Relaxed structures from a DFT study of Ge on C's site at the Frank partial of interstitial type in C (Fd-3m)

They can include metastable forms and reference structures, such as a clean host or a free molecule. Learned potentials proposed many of the starting structures, and made any amorphous part.

The defect in the dipole's cell (C623Ge, charge -1, net moment 1 μB), relaxed in r2SCAN:
624
Lattice="13.1884 -13.3421 0.0001 13.2961 13.3421 0.0001 0 0 10.0687" pbc="T T T"
C 16.675 -8.159 0.006
C 16.702 -6.636 0.033
C 12.285 -6.463 0.007
C 13.759 -5.967 0.023
C 9.316 -4.498 0.025
C 10.793 -3.913 0.046
Ge 18.399 1.81 0.017
C 15.317 3.934 0.04
C 12.337 4.426 0.048
C 16.79 4.54 0.02
C 12.346 5.968 0.021
C 13.822 6.475 0.005
C 9.406 6.625 0.032
C 9.432 8.153 0.007
C 18.185 -6.266 0.057
C 18.21 -4.711 0.077
C 13.767 -4.43 0.052
C 19.691 -4.35 0.084
C 15.257 -3.971 0.071
C 19.746 -2.793 0.105
C 15.276 -2.415 0.103
C 10.784 -2.345 0.08
C 16.763 -1.971 0.136
C 7.782 -1.938 0.083
C 12.291 -1.819 0.089
C 12.306 -0.251 0.115
C 13.812 0.253 0.115
C 13.825 1.824 0.083
C 9.32 1.922 0.127
C 10.822 2.389 0.097
C 15.335 2.359 0.068
C 6.37 2.74 0.092
C 10.842 3.955 0.066
C 6.424 4.318 0.074
C 7.9 4.685 0.071
C 7.925 6.246 0.055
C 16.767 -0.382 0.21
C 9.329 0.306 0.192
C 7.852 -0.164 0.294
C 18.26 -0.073 0.337
C 5.328 -0.898 1.006
C 20.765 0.914 1.016
C 23.568 -1.252 1.146
C 3.874 -0.719 1.071
C 22.233 -0.708 1.098
C 3.864 0.715 1.094
C 22.221 0.731 1.076
C 2.53 1.26 1.143
C 12.992 -12.575 1.157
C 15.848 -10.585 1.205
C 11.589 -10.527 1.189
C 13.009 -10.008 1.204
C 8.648 -8.684 1.217
C 13.016 -8.494 1.232
C 10.098 -8.061 1.23
C 14.475 -8.016 1.248
C 7.14 -6.291 1.237
C 7.117 -4.739 1.242
C 4.118 -3.128 1.188
C 21.95 -3.116 1.23
C 23.443 -2.753 1.208
C 5.548 -2.383 1.18
C 24.906 1.278 1.152
C 20.611 2.434 1.182
C 4.156 3.112 1.225
C 22.017 3.156 1.2
C 19.004 4.776 1.237
C 18.975 6.33 1.236
C 11.63 8.019 1.248
C 16.012 8.09 1.228
C 13.089 8.505 1.232
C 17.471 8.719 1.215
C 13.094 10.019 1.204
C 14.515 10.543 1.188
C 14.485 12.077 1.151
C 13.103 12.587 1.158
C 17.395 -8.731 1.262
C 18.913 -6.862 1.316
C 10.078 -6.53 1.254
C 14.492 -6.496 1.277
C 15.976 -6.068 1.296
C 11.545 -5.963 1.271
C 20.414 -4.954 1.317
C 15.996 -4.523 1.325
C 11.539 -4.417 1.299
C 17.486 -4.113 1.346
C 8.568 -4.029 1.288
C 13.029 -3.9 1.315
C 8.536 -2.414 1.331
C 13.036 -2.345 1.344
C 10.036 -1.83 1.348
C 13.073 2.347 1.34
C 13.078 3.904 1.311
C 8.621 4.089 1.339
C 17.526 4.069 1.298
C 14.569 4.43 1.295
C 10.109 4.509 1.32
C 5.698 4.929 1.312
C 14.563 5.98 1.268
C 10.131 6.059 1.294
C 11.614 6.496 1.275
C 16.032 6.563 1.252
C 7.199 6.84 1.317
C 8.714 8.723 1.265
C 17.518 -2.531 1.389
C 14.541 -1.855 1.362
C 14.551 -0.277 1.388
C 10.063 -0.234 1.413
C 16.048 0.219 1.425
C 11.56 0.275 1.383
C 11.565 1.848 1.356
C 16.05 1.846 1.374
C 7.087 2.093 1.422
C 8.584 2.498 1.376
C 19.025 -2.142 1.451
C 17.482 2.475 1.457
C 18.982 -0.52 1.69
C 7.121 0.435 1.665
C 5.73 -0.065 2.156
C 20.363 0.063 2.161
C 21.465 -1.044 2.348
C 4.634 1.048 2.342
C 13.668 -12.064 2.42
C 3.352 -2.722 2.433
C 3.246 -1.238 2.361
C 1.856 -0.75 2.396
C 24.245 -0.748 2.407
C 1.851 0.758 2.404
C 24.239 0.762 2.399
C 22.851 1.254 2.367
C 22.767 2.745 2.44
C 12.428 12.074 2.421
C 13.712 -10.527 2.457
C 10.875 -10.031 2.457
C 15.155 -10.048 2.47
C 15.193 -8.55 2.502
C 10.843 -8.525 2.482
C 16.676 -8.159 2.523
C 12.289 -7.986 2.497
C 7.873 -6.729 2.496
C 12.286 -6.462 2.524
C 9.333 -6.065 2.516
C 13.761 -5.964 2.541
C 9.314 -4.5 2.543
C 6.381 -4.309 2.487
C 6.321 -2.754 2.476
C 21.241 -2.522 2.484
C 4.864 2.518 2.477
C 19.795 2.799 2.472
C 19.736 4.351 2.485
C 16.791 4.549 2.543
C 21.195 5.077 2.481
C 12.345 5.968 2.538
C 16.773 6.105 2.517
C 13.82 6.475 2.521
C 9.405 6.625 2.549
C 18.24 6.768 2.494
C 13.817 8.001 2.495
C 9.432 8.153 2.525
C 18.215 8.301 2.48
C 15.265 8.55 2.48
C 10.912 8.552 2.503
C 10.948 10.053 2.472
C 15.236 10.051 2.452
C 12.39 10.536 2.458
C 16.703 -6.634 2.55
C 18.186 -6.264 2.574
C 18.211 -4.705 2.594
C 13.771 -4.424 2.569
C 19.689 -4.342 2.6
C 15.265 -3.961 2.588
C 10.792 -3.915 2.563
C 19.74 -2.772 2.626
C 15.285 -2.396 2.621
C 10.783 -2.345 2.597
C 7.781 -1.938 2.599
C 12.29 -1.819 2.607
C 12.303 -0.252 2.633
C 13.805 0.253 2.636
C 13.809 1.824 2.612
C 9.32 1.922 2.644
C 18.307 1.987 2.63
C 10.821 2.389 2.615
C 15.3 2.352 2.607
C 6.37 2.739 2.61
C 15.31 3.934 2.562
C 10.842 3.955 2.584
C 6.424 4.317 2.591
C 12.336 4.426 2.566
C 7.9 4.685 2.588
C 7.925 6.245 2.573
C 16.785 -1.939 2.655
C 16.778 -0.318 2.724
C 9.328 0.306 2.709
C 7.852 -0.164 2.811
C 18.252 0.125 2.833
C 5.328 -0.898 3.523
C 20.761 0.912 3.531
C 3.874 -0.719 3.589
C 22.23 -0.706 3.618
C 3.864 0.715 3.611
C 22.218 0.733 3.594
C 12.992 -12.575 3.675
C 15.849 -10.585 3.722
C 11.591 -10.527 3.708
C 13.011 -10.008 3.722
C 8.641 -8.689 3.731
C 13.017 -8.493 3.75
C 10.096 -8.063 3.745
C 4.117 -3.127 3.704
C 21.948 -3.113 3.747
C 23.442 -2.752 3.725
C 5.548 -2.383 3.697
C 23.566 -1.251 3.665
C 2.53 1.26 3.66
C 24.907 1.279 3.67
C 20.558 2.411 3.694
C 4.157 3.112 3.742
C 21.992 3.153 3.704
C 16.01 8.094 3.743
C 13.089 8.505 3.749
C 17.47 8.721 3.73
C 13.094 10.02 3.721
C 14.515 10.544 3.705
C 14.485 12.077 3.668
C 13.103 12.587 3.675
C 17.395 -8.731 3.779
C 14.477 -8.015 3.765
C 18.913 -6.861 3.832
C 10.076 -6.532 3.77
C 14.494 -6.494 3.794
C 7.138 -6.292 3.753
C 15.978 -6.065 3.813
C 11.545 -5.963 3.787
C 20.413 -4.95 3.833
C 7.117 -4.739 3.758
C 16 -4.516 3.841
C 11.539 -4.416 3.816
C 8.567 -4.029 3.804
C 13.03 -3.898 3.832
C 8.536 -2.414 3.848
C 13.075 3.905 3.83
C 17.54 4.076 3.8
C 14.566 4.433 3.813
C 10.108 4.509 3.837
C 18.996 4.782 3.754
C 5.698 4.929 3.829
C 14.56 5.983 3.785
C 10.13 6.06 3.811
C 18.975 6.334 3.751
C 11.613 6.497 3.792
C 16.029 6.571 3.766
C 7.199 6.842 3.833
C 11.629 8.02 3.766
C 8.713 8.725 3.782
C 17.489 -4.104 3.861
C 17.524 -2.512 3.903
C 13.037 -2.343 3.861
C 10.036 -1.83 3.865
C 14.545 -1.849 3.88
C 14.552 -0.272 3.905
C 10.062 -0.234 3.93
C 16.049 0.234 3.942
C 11.559 0.274 3.901
C 11.561 1.848 3.877
C 16.071 1.841 3.871
C 7.086 2.093 3.939
C 13.066 2.346 3.861
C 17.579 2.442 3.865
C 8.584 2.498 3.893
C 8.62 4.089 3.856
C 19.021 -2.114 3.955
C 18.978 -0.438 4.21
C 7.12 0.435 4.182
C 5.73 -0.065 4.673
C 20.361 0.078 4.685
C 13.668 -12.064 4.937
C 3.352 -2.722 4.95
C 3.246 -1.237 4.878
C 21.458 -1.04 4.867
C 1.856 -0.75 4.913
C 24.243 -0.746 4.925
C 1.851 0.758 4.921
C 24.237 0.763 4.916
C 4.634 1.048 4.859
C 22.845 1.255 4.884
C 22.752 2.745 4.95
C 12.427 12.075 4.938
C 13.714 -10.526 4.974
C 10.868 -10.031 4.969
C 15.156 -10.048 4.986
C 10.841 -8.525 4.998
C 15.194 -8.55 5.018
C 16.676 -8.158 5.04
C 12.289 -7.986 5.013
C 7.872 -6.728 5.011
C 12.286 -6.461 5.04
C 9.332 -6.064 5.032
C 6.38 -4.307 5.004
C 6.321 -2.753 4.992
C 21.239 -2.519 5
C 4.864 2.518 4.994
C 19.79 2.795 4.986
C 19.735 4.355 4.998
C 16.79 4.56 5.042
C 21.193 5.078 4.995
C 16.771 6.112 5.022
C 13.819 6.477 5.038
C 18.24 6.775 5.007
C 13.816 8.003 5.012
C 9.432 8.154 5.042
C 18.215 8.305 4.996
C 10.912 8.553 5.02
C 15.264 8.552 4.996
C 10.947 10.054 4.989
C 15.236 10.051 4.969
C 12.389 10.537 4.975
C 16.703 -6.633 5.066
C 18.186 -6.263 5.089
C 13.762 -5.963 5.057
C 18.211 -4.704 5.108
C 9.314 -4.5 5.059
C 13.772 -4.424 5.085
C 19.688 -4.339 5.109
C 15.267 -3.959 5.104
C 10.792 -3.914 5.08
C 19.736 -2.766 5.136
C 15.289 -2.393 5.137
C 10.784 -2.345 5.114
C 7.781 -1.938 5.117
C 12.291 -1.819 5.124
C 13.819 1.825 5.123
C 18.328 2 5.108
C 10.818 2.389 5.132
C 15.33 2.357 5.114
C 6.37 2.74 5.127
C 15.316 3.938 5.074
C 10.84 3.955 5.101
C 6.424 4.318 5.108
C 12.334 4.428 5.083
C 7.899 4.685 5.105
C 12.344 5.969 5.055
C 7.924 6.247 5.089
C 9.405 6.626 5.066
C 16.79 -1.933 5.171
C 12.305 -0.251 5.151
C 16.782 -0.306 5.241
C 9.328 0.306 5.226
C 13.811 0.254 5.154
C 9.318 1.922 5.162
C 7.851 -0.164 5.328
C 18.246 0.159 5.366
C 5.329 -0.898 6.04
C 3.874 -0.719 6.106
C 22.225 -0.703 6.136
C 3.864 0.715 6.128
C 22.213 0.735 6.113
C 20.755 0.922 6.054
C 12.991 -12.575 6.192
C 15.849 -10.585 6.239
C 11.591 -10.527 6.22
C 13.011 -10.008 6.236
C 8.643 -8.683 6.246
C 4.118 -3.127 6.221
C 23.441 -2.751 6.242
C 5.548 -2.383 6.214
C 23.563 -1.249 6.181
C 2.53 1.26 6.178
C 24.906 1.279 6.186
C 20.56 2.427 6.21
C 21.991 3.158 6.216
C 17.47 8.721 6.248
C 13.094 10.02 6.238
C 14.515 10.544 6.223
C 14.485 12.077 6.185
C 13.103 12.587 6.192
C 17.395 -8.731 6.296
C 13.016 -8.494 6.266
C 10.096 -8.061 6.26
C 14.476 -8.016 6.282
C 18.913 -6.861 6.349
C 10.077 -6.53 6.286
C 14.493 -6.496 6.31
C 7.139 -6.286 6.269
C 15.977 -6.066 6.329
C 11.545 -5.963 6.304
C 20.412 -4.948 6.347
C 7.118 -4.736 6.274
C 11.539 -4.416 6.332
C 8.568 -4.027 6.321
C 13.029 -3.899 6.349
C 21.948 -3.113 6.264
C 17.596 2.518 6.314
C 4.157 3.113 6.259
C 13.076 3.905 6.344
C 17.531 4.105 6.286
C 14.566 4.436 6.326
C 19 4.801 6.263
C 5.698 4.93 6.345
C 14.56 5.984 6.299
C 10.13 6.06 6.328
C 18.976 6.342 6.264
C 11.613 6.497 6.31
C 16.029 6.571 6.279
C 7.198 6.843 6.348
C 11.629 8.02 6.283
C 16.01 8.094 6.259
C 13.089 8.505 6.266
C 8.712 8.725 6.298
C 15.998 -4.521 6.356
C 17.488 -4.107 6.375
C 17.526 -2.522 6.414
C 8.536 -2.413 6.364
C 13.038 -2.343 6.377
C 19.036 -2.131 6.449
C 14.545 -1.853 6.396
C 10.036 -1.83 6.382
C 14.559 -0.273 6.424
C 10.062 -0.234 6.447
C 11.559 0.275 6.417
C 11.562 1.848 6.39
C 16.089 1.852 6.379
C 13.066 2.347 6.372
C 8.584 2.498 6.411
C 8.62 4.09 6.373
C 10.108 4.509 6.354
C 16.065 0.228 6.464
C 7.086 2.093 6.457
C 18.973 -0.451 6.748
C 7.121 0.435 6.7
C 5.73 -0.065 7.19
C 20.349 0.085 7.205
C 3.246 -1.238 7.396
C 21.455 -1.04 7.384
C 1.856 -0.75 7.431
C 24.244 -0.747 7.44
C 1.851 0.757 7.438
C 24.237 0.763 7.433
C 4.634 1.048 7.376
C 22.847 1.256 7.399
C 13.668 -12.064 7.454
C 13.712 -10.527 7.49
C 10.874 -10.03 7.48
C 15.155 -10.048 7.503
C 15.193 -8.551 7.535
C 10.843 -8.525 7.513
C 12.288 -7.987 7.529
C 7.879 -6.718 7.528
C 9.334 -6.059 7.549
C 6.381 -4.307 7.521
C 6.322 -2.753 7.51
C 3.353 -2.723 7.467
C 21.24 -2.522 7.517
C 18.371 2.224 7.524
C 4.864 2.518 7.512
C 22.767 2.748 7.457
C 19.789 2.856 7.491
C 19.759 4.391 7.51
C 21.2 5.097 7.51
C 16.77 6.113 7.538
C 18.241 6.774 7.525
C 13.817 8.001 7.53
C 18.216 8.304 7.514
C 15.266 8.549 7.515
C 10.912 8.553 7.537
C 15.237 10.05 7.487
C 10.947 10.054 7.506
C 12.389 10.537 7.492
C 12.428 12.075 7.454
C 16.675 -8.159 7.557
C 16.702 -6.635 7.583
C 12.285 -6.463 7.557
C 18.185 -6.264 7.606
C 13.758 -5.967 7.574
C 18.21 -4.707 7.625
C 9.316 -4.497 7.576
C 13.767 -4.431 7.602
C 19.688 -4.343 7.626
C 15.257 -3.972 7.621
C 10.793 -3.913 7.597
C 19.741 -2.776 7.647
C 10.784 -2.345 7.63
C 7.782 -1.937 7.634
C 12.291 -1.819 7.64
C 13.813 1.825 7.628
C 10.821 2.389 7.649
C 15.307 2.357 7.609
C 6.37 2.74 7.644
C 15.31 3.941 7.585
C 10.842 3.955 7.618
C 6.424 4.318 7.625
C 12.336 4.427 7.599
C 16.786 4.569 7.553
C 7.899 4.686 7.622
C 12.345 5.969 7.573
C 7.924 6.247 7.606
C 13.821 6.476 7.555
C 9.405 6.625 7.583
C 9.432 8.153 7.558
C 15.277 -2.419 7.652
C 16.764 -1.97 7.685
C 12.305 -0.252 7.666
C 9.328 0.306 7.743
C 13.81 0.253 7.667
C 9.32 1.922 7.679
C 16.785 -0.384 7.77
C 7.852 -0.164 7.845
C 18.242 -0.091 7.934
C 5.329 -0.898 8.558
C 3.874 -0.719 8.623
C 22.23 -0.706 8.648
C 3.864 0.715 8.645
C 22.213 0.734 8.628
C 20.75 0.918 8.553
C 12.991 -12.575 8.709
C 11.589 -10.527 8.738
C 4.118 -3.128 8.739
C 5.548 -2.383 8.732
C 23.566 -1.251 8.697
C 2.53 1.26 8.695
C 24.906 1.279 8.703
C 20.61 2.449 8.701
C 17.505 2.554 8.692
C 22.015 3.161 8.715
C 14.515 10.543 8.74
C 14.485 12.077 8.702
C 13.103 12.587 8.709
C 15.848 -10.585 8.756
C 13.009 -10.008 8.754
C 8.651 -8.678 8.759
C 17.395 -8.731 8.813
C 13.015 -8.495 8.783
C 10.099 -8.059 8.777
C 14.475 -8.017 8.799
C 10.078 -6.529 8.804
C 14.491 -6.498 8.828
C 7.142 -6.285 8.787
C 15.974 -6.07 8.847
C 11.545 -5.963 8.821
C 7.118 -4.736 8.793
C 11.539 -4.417 8.85
C 8.569 -4.027 8.839
C 21.95 -3.116 8.78
C 23.442 -2.752 8.759
C 16.068 1.857 8.847
C 4.156 3.112 8.776
C 17.517 4.102 8.811
C 14.569 4.433 8.844
C 19.008 4.798 8.782
C 14.563 5.981 8.819
C 10.131 6.059 8.846
C 18.976 6.339 8.785
C 11.614 6.497 8.827
C 16.032 6.563 8.801
C 11.63 8.019 8.8
C 16.012 8.09 8.78
C 13.089 8.505 8.784
C 8.713 8.723 8.815
C 17.471 8.719 8.766
C 13.094 10.019 8.755
C 18.913 -6.861 8.866
C 20.413 -4.951 8.866
C 15.994 -4.528 8.875
C 17.483 -4.119 8.896
C 13.028 -3.902 8.866
C 17.515 -2.549 8.935
C 8.536 -2.413 8.882
C 13.036 -2.346 8.895
C 14.541 -1.86 8.912
C 10.037 -1.829 8.899
C 14.555 -0.277 8.937
C 11.561 0.275 8.934
C 11.565 1.848 8.908
C 13.073 2.347 8.889
C 8.584 2.498 8.928
C 13.079 3.905 8.862
C 8.621 4.09 8.89
C 10.109 4.509 8.871
C 5.698 4.929 8.863
C 7.199 6.842 8.866
C 19.036 -2.171 8.988
C 10.063 -0.234 8.964
C 16.057 0.211 8.963
C 7.087 2.093 8.974
C 18.981 -0.602 9.216
C 7.121 0.435 9.217
C 5.73 -0.065 9.707
C 20.357 0.045 9.697
C 3.246 -1.238 9.913
C 21.466 -1.047 9.898
C 1.856 -0.75 9.948
C 24.238 0.763 9.949
C 4.634 1.048 9.893
C 22.847 1.255 9.915
C 13.668 -12.064 9.971
C 13.712 -10.527 10.008
C 10.871 -10.031 10.003
C 15.155 -10.048 10.021
C 10.842 -8.525 10.032
C 12.288 -7.988 10.048
C 7.882 -6.719 10.046
C 6.381 -4.309 10.039
C 6.321 -2.754 10.028
C 3.353 -2.723 9.984
C 21.243 -2.527 10.035
C 24.245 -0.747 9.957
C 1.851 0.757 9.955
C 4.864 2.518 10.029
C 22.761 2.746 9.981
C 19.952 2.884 9.997
C 19.774 4.383 10.028
C 21.207 5.097 10.03
C 18.241 6.768 10.046
C 13.818 8 10.047
C 18.216 8.301 10.033
C 15.266 8.548 10.032
C 15.237 10.049 10.004
C 10.948 10.053 10.023
C 12.39 10.536 10.009
C 12.428 12.075 9.971
C 15.192 -8.551 10.053
C 9.335 -6.06 10.068
C 16.775 6.1 10.068
C 10.913 8.552 10.054
